hydrogenated amorphous silicon carbonitride (SiCN:H) with 39% H (modelled as Si36N22C28H54), reaction Si-H + H2 → Si-H + H2 of one molecule with one Si-H bond, at one 1.46 Å bond picked for a low product, with the attacked Si bonded to 1 H and 3 N, and the leaving H to 1 Si, with the molecule beside it, before it reacts by r2SCAN+rVV10 (remark: the glass is a bond-switching model) → d(Si–H) between the attacked and leaving atoms 1.46 Å, d(Si–H) between the attacked atom and the attacking atom from the molecule 5.44 Å, r(attacking H···transferred H) 0.75 Å, interatomic distance from the departing H to the transferring H 5.63 Å